- laurionite-type Ba(OH)I: r2SCAN+rVV10 rms displacement at 298 K (Ba, a) 0.131 Å, rms displacement at 298 K (Ba, b) 0.110 Å, rms displacement at 298 K (Ba, c) 0.155 Å, rms displacement at 298 K (O, a) 0.135 Å, rms displacement at 298 K (O, b) 0.123 Å, rms displacement at 298 K (O, c) 0.152 Å